First-principles data

| formula | symmetry | case | method | long-wavelength refractive index (IPA) | IPA birefringence Δn(0) in the static limit |
|---|---|---|---|---|---|
| LiAgNb2O6 | Cc | gap: HSE06, wavelength: 1310, thickness: 500 | r²SCAN+rVV10 with independent particles and HSE06's gap, at long wavelengths | 2.31 | 0.052 |